We ran r2SCAN on Li6WN4 [P42/nmc] (at 600 K) and found that its frequency below which heat is carried (50%) is 68 cm-1 and its frequency below which heat is carried (90%) is 346 cm-1.